{"compound": "diarsenic triselenide", "space_group": "#12", "system": "As-site Rh, at the 4i position with 6 Se nearest neighbours at 2.68 Å on average", "method": "r2SCAN+rVV10 with HSE06 band edges", "remark": "a further charge may be stable; this method missed its lab check", "only thermodynamically stable charge state [e]": 0.00}
{"compound": "ordered AlSb0.75As0.25", "space_group": "#215", "system": "Ar interstitial, ordered alloy", "method": "r2SCAN+rVV10 with HSE06 band edges", "remark": "a lower state may be missing", "only thermodynamically stable charge state [e]": 0.00}
{"compound": "MgZn3Se4", "space_group": "P-43m", "system": "O on Se's site, an ordered alloy", "method": "DD-RSH-CAM", "only thermodynamically stable charge state [e]": 0.00}